DFT results

Calculations on a (11-20) film of KIrF6 (about 8 Å thick (on the ordered crystal's own axes), with Br for the outermost F) with HISS (remark: doubtful: the cells may be in different spin or electronic states, so their differences needn't come from the stated change) yield a calculated smallest direct gap of 0.991 eV.